1. elpasolite Rb2KYF6 in Fm-3m, #225: LDA volume 18.7 Å³/atom